First-principles data

Compound  Space group  System  Functional  Result
BaYZn  No. 123  -  OFR2  near-Fermi-level density of states (DOS, window half-width ≈ 0.2 eV) 1.182 states/eV per atom
ZrTiZn2Si4  No. 99  lattice fixed to that of ZrTiCu2Si4  HSE06  near-Fermi-level density of states (DOS, window half-width ≈ 0.2 eV) 0.266 states/eV per atom
PtTa2S3Se3  No. 156  -  rVV10  near-Fermi-level density of states (DOS, window half-width ≈ 0.2 eV) 0.473 states/eV per atom; isotropic shear modulus μ (Hill approximation) 25.07 GPa; Young's modulus E in the Hill approximation 63.28 GPa; elastic tensor component C11 133.2 GPa; elastic tensor component C12 36.89 GPa; elastic tensor component C13 19.17 GPa
Ti2Ta4N3  No. 8  -  LAK  near-Fermi-level density of states (DOS, window half-width ≈ 0.2 eV) 0.291 states/eV per atom
RbKO6  No. 12  -  HSE03  near-Fermi-level density of states (DOS, window half-width ≈ 0.2 eV) 0.998 states/eV per atom
Cd4SnSe5  I4/mmm  -1% uniaxial strain along [110]  HSE06  near-Fermi-level density of states (DOS, window half-width ≈ 0.2 eV) 0.102 states/eV per atom; E_strained − E_unstrained 0.718 meV atom⁻¹; uniaxial tensile stress (negative in compression) -0.925 GPa
CrRh2  No. 194  -  HSE06  near-Fermi-level density of states (DOS, window half-width ≈ 0.2 eV) 0.537 states/eV per atom
Nb2WB6  No. 166  lattice fixed to that of Mo2WB6  rSCAN  near-Fermi-level density of states (DOS, window half-width ≈ 0.2 eV) 0.377 states/eV per atom
PdGe  No. 166  -  HSE06  near-Fermi-level density of states (DOS, window half-width ≈ 0.2 eV) 0.341 states/eV per atom; mean magnitude of the group velocity on the Fermi surface 10.60 10⁵ m/s
ZrTiOSe  No. 187  -  HSE06  near-Fermi-level density of states (DOS, window half-width ≈ 0.2 eV) 0.527 states/eV per atom
ScCo2BSi  No. 107  -  PBEsol  near-Fermi-level density of states (DOS, window half-width ≈ 0.2 eV) 0.391 states/eV per atom; isotropic shear modulus μ (Hill approximation) 121.9 GPa; Young's modulus E in the Hill approximation 302.5 GPa; elastic tensor component C11 337.2 GPa; elastic tensor component C12 138.6 GPa; elastic tensor component C13 125.4 GPa
BeAg2SnTe4  No. 121  applied [100]–[001] shear of +2.25%  PBEsol  near-Fermi-level density of states (DOS, window half-width ≈ 0.2 eV) 0.200 states/eV per atom; E_strained − E_unstrained 1.058 meV atom⁻¹; shear stress 0.510 GPa
Sn5GeSi3C  No. 8  -1.5% equibiaxial strain in (001)  SOGGA  near-Fermi-level density of states (DOS, window half-width ≈ 0.2 eV) 0.068 states/eV per atom; E_strained − E_unstrained 4.066 meV atom⁻¹; average in-plane stress (tensile positive) -1.752 GPa
TaW2Ti  No. 44  lattice fixed to that of TaW2Mo  optPBE-vdW  near-Fermi-level density of states (DOS, window half-width ≈ 0.2 eV) 0.950 states/eV per atom; mean magnitude of the group velocity on the Fermi surface 4.119 10⁵ m/s
TiV2Au  No. 216  -  MS1  near-Fermi-level density of states (DOS, window half-width ≈ 0.2 eV) 1.179 states/eV per atom; mean magnitude of the group velocity on the Fermi surface 2.174 10⁵ m/s
TiMoCu  P4/nmm  -1.5% biaxial strain in the (100) plane  HSE06  near-Fermi-level density of states (DOS, window half-width ≈ 0.2 eV) 0.374 states/eV per atom
LiFePb2O6  R3  -  r²SCAN  near-Fermi-level density of states (DOS, window half-width ≈ 0.2 eV) 0.279 states/eV per atom; DOS spin polarization near EF -72.34 %; max. atomic spin moment ms 1.391 μ_B
CaPdGa2Sn  No. 107  -  LDA  near-Fermi-level density of states (DOS, window half-width ≈ 0.2 eV) 0.361 states/eV per atom
TaMoGa  I4mm  -  r²SCAN  near-Fermi-level density of states (DOS, window half-width ≈ 0.2 eV) 0.310 states/eV per atom; mean magnitude of the group velocity on the Fermi surface 3.717 10⁵ m/s; isotropically averaged Drude plasma energy 2.861 eV; Drude ħω_p (ab-plane component) 2.670 eV; c-axis Drude plasma frequency 3.209 eV; direction-averaged resistivity scaling figure of merit (ρ0λ) 27.01 10⁻¹⁶ Ω m²
Al4N2PAs  No. 160  -  r²SCAN  near-Fermi-level density of states (DOS, window half-width ≈ 0.2 eV) 0.074 states/eV per atom
TiTaNbRh  No. 216  -  LDA  near-Fermi-level density of states (DOS, window half-width ≈ 0.2 eV) 0.831 states/eV per atom
SrAlZn2Ga  Imm2  -  r2SCAN+SOC  near-Fermi-level density of states (DOS, window half-width ≈ 0.2 eV) 0.313 states/eV per atom
K2HfNbO6  No. 225  -  LDA  near-Fermi-level density of states (DOS, window half-width ≈ 0.2 eV) 0.491 states/eV per atom
Ru2Ge  No. 189  -  LDA  near-Fermi-level density of states (DOS, window half-width ≈ 0.2 eV) 0.911 states/eV per atom
CaZnIn  C2/m  -  optB88-vdW  near-Fermi-level density of states (DOS, window half-width ≈ 0.2 eV) 0.407 states/eV per atom
TiCu2Sn  No. 139  -  HSE06  near-Fermi-level density of states (DOS, window half-width ≈ 0.2 eV) 0.496 states/eV per atom; mean magnitude of the group velocity on the Fermi surface 4.862 10⁵ m/s
InBiS2  No. 13  -  SCAN  near-Fermi-level density of states (DOS, window half-width ≈ 0.2 eV) 0.130 states/eV per atom
Zr3Ti3SiAs2  P-62m  -  PBEsol+SOC  near-Fermi-level density of states (DOS, window half-width ≈ 0.2 eV) 0.430 states/eV per atom
SrCuSi  No. 187  -  HISS+SOC  near-Fermi-level density of states (DOS, window half-width ≈ 0.2 eV) 0.450 states/eV per atom; mean magnitude of the group velocity on the Fermi surface 6.300 10⁵ m/s
H-phase Ti2AlN  -  -0.5% equibiaxial strain in (0001)  r2SCAN+D3(BJ)  near-Fermi-level density of states (DOS, window half-width ≈ 0.2 eV) 0.444 states/eV per atom; E_strained − E_unstrained 0.765 meV atom⁻¹; average in-plane stress (tensile positive) -1.893 GPa
SrAg4Sb2  No. 166  -  r²SCAN  near-Fermi-level density of states (DOS, window half-width ≈ 0.2 eV) 0.130 states/eV per atom
LaLu2Zn  No. 99  -  LDA  near-Fermi-level density of states (DOS, window half-width ≈ 0.2 eV) 1.085 states/eV per atom; mean magnitude of the group velocity on the Fermi surface 2.927 10⁵ m/s